H_i defect in amorphous In-Sn-Zn oxide, cation ratio In:Sn:Zn = 1:1:1, realization no. 6 of the 150-atom cell, electron chemical potential at the CBM, atomic reference ½H2 by DD-PBE0 (remark: a learned potential made the glass; not checked against measurements) => lowest defect formation energy over all sites, charge state +1 -1.11 eV, formation energy E_f at the most favorable site for charge -1, with the -1 state restricted to the hydride 0.98 eV, E_form at the most stable site (OH beside 2 trapped e⁻, q = -1) -0.01 eV
interstitial H in amorphous In-Zn oxide (In:Zn = 1:2), 156-atom sample no. 5, Fermi level at the conduction band minimum, against ½H2 by hybrid DFT (HSE06) (remark: a learned potential made the glass; not checked against measurements; the trap may ionise in a larger cell; includes a lasting rearrangement of the glass) => E_form at the most stable site (OH beside 2 trapped e⁻, q = -1) 0.25 eV
H interstitial in an amorphous In-W mixed oxide (In:W = 5:1 by moles of metal), realization no. 6 of the 165-atom cell, electron chemical potential at the CBM, atomic reference ½H2 by DD-PBE0 (remark: a learned potential made the glass; not checked against measurements; includes a lasting rearrangement of the glass) => E_form at the most stable site (OH beside 2 trapped e⁻, q = -1) -0.57 eV
H interstitial in an amorphous In-Hf mixed oxide (In:Hf = 5:1 by moles of metal), mean over samples, EF = E_CBM, vs. ½H2 by hybrid DFT (HSE06) (remark: a learned potential made the glass; not checked against measurements) => lowest defect formation energy over all sites, charge state +1 -1.09 eV, formation energy E_f at the most favorable site for charge -1, with the -1 state restricted to the hydride 0.86 eV
H interstitial in an amorphous Sn-Zn mixed oxide (Sn:Zn = 1:1 by moles of metal), realization no. 2 of the 155-atom cell, electron chemical potential at the CBM, atomic reference ½H2 by DD-PBE0 (remark: a learned potential made the glass; not checked against measurements; includes a lasting rearrangement of the glass) => E_form at the most stable site (OH beside 2 trapped e⁻, q = -1) -0.54 eV
H interstitial in an amorphous In-W mixed oxide (In:W = 14:1 by moles of metal), realization no. 2 of the 156-atom cell, electron chemical potential at the CBM, atomic reference ½H2 by HISS (remark: a learned potential made the glass; not checked against measurements; includes a lasting rearrangement of the glass) => E_form at the most stable site (OH beside 2 trapped e⁻, q = -1) -0.09 eV
H_i defect in amorphous In-W-Zn oxide, cation ratio In:W:Zn = 3:1:2, realization no. 3 of the 155-atom cell, electron chemical potential at the CBM, atomic reference ½H2 by HISS (remark: a learned potential made the glass; not checked against measurements) => lowest defect formation energy over all sites, charge state +1 -0.48 eV, formation energy E_f at the most favorable site for charge -1, with the -1 state restricted to the hydride -0.15 eV